Computed values

r²SCAN+rVV10 predicts that a loss peak (mostly the O-H stretch of hydrogen-bonded OH bonded to Si; the higher in wavenumber of 2 such) in the infrared difference spectrum (after less before, reacting groups only, field normal to the surface, 20 cm-1 line width) of the step Ge-O-H* + HfCl4 → Ge-O-HfCl3* + HCl (earlier: GeCl4 binds at O-H and loses Cl as HCl, then H2O replaces the grafted group's Cl with OH, releasing HCl (three times)) on α-cristobalite SiO2(101) with a single-silanol density of 4.9 nm⁻² (simulation cell of 1.6 nm²) (remark: such values missed their lab check in r2SCAN+rVV10; the product may have lower forms) has a vibrational frequency in the harmonic approximation of 3620 cm⁻¹.
rev-vdW-DF2 predicts that the band of the umbrella of CH3 bonded to N (mixed with the antisymmetric deformation of CH3 bonded to Si; 2 modes per cell) at the reacting site after the step SiMe3* → SiMe2* + Me* (earlier: SiMe3(NMe2) dissociates at its bond to NMe2) on bare Ru(0001) (1.0 nm² cell) (remark: such values missed their lab check in r2SCAN+rVV10; the product may have lower forms) has an intensity-weighted average harmonic wavenumber of 1399 cm⁻¹.
RPBE predicts that a defect pair of a Sn substitutional and a F interstitial in Ge-I (at the measured lattice, charge +1, C1 but nearly Cs symmetry, local vibrational mode: the highest of 2, an asymmetric Ge-F-Sn stretch) has a harmonic vibrational frequency (64-site supercell, single k-point) of 467 cm⁻¹.
rev-vdW-DF2 gives the band of the O-H stretch of OH bonded to two Al (2 modes per cell) at the reacting site after the step O-SiMe3* + ZnEt2 → O-ZnEt* + SiMe3Et (earlier: SiMe3(NMe2) binds at O-H and loses NMe2 as HNMe2) on OH-terminated α-Al2O3(0001) with 15.3 bridging OH nm⁻² (simulation cell of 1.4 nm²) (remark: such values missed their lab check in r2SCAN+rVV10; the product may have lower forms) an intensity-weighted average harmonic wavenumber of 3736 cm⁻¹.
rev-vdW-DF2 predicts that the band of the antisymmetric B-Cl stretch of Cl bonded to B (one mode per cell) at the reacting site after the step BCl3(g) → BCl2* + Cl* (at two bonded surface atoms (bare Si and bare Si)) on Si(110) covered with hydrogen except at the reacting site (simulation cell of 1.3 nm²) (remark: the product may have lower forms) has a vibrational frequency in the harmonic approximation of 859 cm⁻¹.
r²SCAN+rVV10 gives the band of the Hf-O stretch of O bonded to Hf and two Zn (mixed with the Zn-O stretch of O bonded to Hf and two Zn; skeletal bend at Zn bonded to four O; one mode per cell) at the reacting site after the step O-HfCl3* + H2O → O-HfCl2(OH)* + HCl (earlier: HfCl4 binds at O-H and loses Cl as HCl) on amorphous InGaZnO4 surface model (OH coverage = 6.9 nm⁻²) (simulation cell of 1.2 nm²) (remark: such values missed their lab check in r2SCAN+rVV10; one small patch, and a learned potential made the glass; other bonds also changed, which the equation doesn't show; the product may have lower forms) a vibrational frequency in the harmonic approximation of 747 cm⁻¹ and a harmonic frequency of the deuterated isotopologue (D replacing H) of 758 cm⁻¹.
rev-vdW-DF2 gives the band of the bend of CH bonded to two C and two Mo (mixed with the C-C stretch of CH bonded to two C and two Mo; the 3rd highest in wavenumber of 7 such; 2 modes per cell) at the reacting site before the step C5H5* + H* → CpH (earlier: CpH dissociates at a bond to H) on bare Mo(110) (1.1 nm² cell) (remark: such values missed their lab check in r2SCAN+rVV10) an intensity-weighted average harmonic wavenumber of 1196 cm⁻¹.
DFT (r2SCAN) gives interstitial N in 3C-SiC (space group F-43m) (3C polytype, charge 0, C2v symmetry, local vibrational mode: the 4th highest of 4, in a phonon gap) (remark: its lab check passed, but had no case like this) a vibrational frequency in the harmonic approximation of 672 cm⁻¹ and a ν̃_harm (¹⁴N → ¹⁵N at the defect's N) of 669 cm⁻¹.
PBEsol at r²SCAN's lattice gives a H interstitial in zinc-blende GaP (charge +1, C3v symmetry, local vibrational mode: the highest of 4, mainly a stretch of P-H) (remark: rough, as the stretch pulls hard on its neighbours) a harmonic vibrational frequency (64-site supercell, single k-point) of 2297 cm⁻¹.
DFT (r2SCAN) predicts that N on C's site next to Si on C's site in C (space group Fd-3m) (charge -1, Cs symmetry, local vibrational mode: the highest of 2) has a vibrational frequency in the harmonic approximation of 1434 cm⁻¹ and a ν̃_harm (¹⁴N → ¹⁵N at the defect's N) of 1412 cm⁻¹.
rev-vdW-DF2 predicts that the band of the bend of OH bonded to two Zr (mixed with the antisymmetric Zr-O stretch of OH bonded to two Zr; the 3rd highest in wavenumber of 4 such; 4 modes per cell) on hydroxylated monoclinic ZrO2(001), with 7.5 bridging OH per nm² (1.1 nm² cell) (remark: such values missed their lab check in r2SCAN+rVV10; less sure, as it couples to atoms that were held) has an intensity-weighted average harmonic wavenumber of 579 cm⁻¹.
DFT (PBEsol) predicts that the band of the bend of CH bonded to two C, Ir and Pt (mixed with the bend of CH bonded to two C and Pt; C-C stretch of CH bonded to two C and Pt; the 2nd highest in wavenumber of 4 such; one mode per cell) at the reacting site after the step Pt(MeCp)Me3 → C9H15Pt* + H* (Pt(MeCp)Me3 dissociates at a C-H bond of the ring's methyl) on Ir(111), with a quarter layer of O in fcc hollows (2×2) (simulation cell of 1.0 nm²) (remark: such values missed their lab check in r2SCAN+rVV10; the product may have lower forms) has a vibrational frequency in the harmonic approximation of 982 cm⁻¹.